Calculated properties

monoclinic WB (C2/c); r²SCAN; a 4.425 Å; unit-cell edge length b 4.425 Å; c-axis length 8.731 Å
tetragonal VF₂ (P4₂/mnm), (001) facet, 4.9 Å film; CHGNet 0.3.0 (machine-learned potential); surface energy σ 0.79 J/m²
trigonal ordered Zr₀.₅Ti₀.₅S₂ (P3̄m1), neutral Zr vacancy, 24-atom cell; HSE (remark: doubtful: the moment doesn't fit the electron count, so bands are partly filled on this k-mesh); calculated HOMO-LUMO energy gap ΔE_HL 0.000 eV; total spin moment m_s of the cell 2.5 Bohr magnetons; largest atomic spin magnetic moment 0.341 Bohr magnetons
Sc2YAlSi4O14 (C2); GGA-PBEsol; conduction-band effective mass 5.04 m0